{"formula": "Au on Nb's site in amorphous Ni60Nb40", "case": "mean over sites", "xc": "r²SCAN", "remark": "not checked against measurements; a learned potential made the glass; only 2 sites gave a value; sites were chosen for an easy hop of the host's atom", "impurity–vacancy binding energy with a neighboring V_Nb (positive values mean attraction) [eV]": -0.09, "barrier to jump into a neighbouring Nb vacancy [eV]": 0.85}
{"formula": "Nb-site Mg in amorphous Ni₆₀Nb₄₀", "case": "averaged over sites", "xc": "RPBE on r2SCAN geometries", "remark": "not checked against measurements; a learned potential made the glass; only 2 sites gave a value; sites were chosen for an easy hop of the host's atom", "impurity–vacancy binding energy with a neighboring V_Nb (positive values mean attraction) [eV]": 0.04, "barrier to jump into a neighbouring Nb vacancy [eV]": 0.37}
{"formula": "Nb-site Ga in amorphous NbN", "case": "averaged over sites", "xc": "r²SCAN", "remark": "not checked against measurements; a learned potential made the glass; some hops differ from the host atom's; only 2 sites gave a value; sites were chosen for an easy hop of the host's atom", "impurity–vacancy binding energy with a neighboring V_Nb (positive values mean attraction) [eV]": 0.07}